First-principles data

Zn2GeTe4 (No. 121), -1.5% [100] uniaxial strain
functional: r²SCAN
remark: without LO-TO splitting
top zone-centre optical mode: 223 cm-1

CdSiTeO6 (No. 149)
functional: BEEF-vdW
remark: without LO-TO splitting
top zone-centre optical mode: 706 cm-1

Sc2Zr2FeRuCo2 (No. 107), +2.4% biaxial (001) strain at constant perpendicular cell length
functional: r²SCAN
remark: without LO-TO splitting
top zone-centre optical mode: 300 cm-1

GeSnO3 (No. 167)
functional: MACE-MPA-0 (machine-learned potential)
remark: without LO-TO splitting
top zone-centre optical mode: 672 cm-1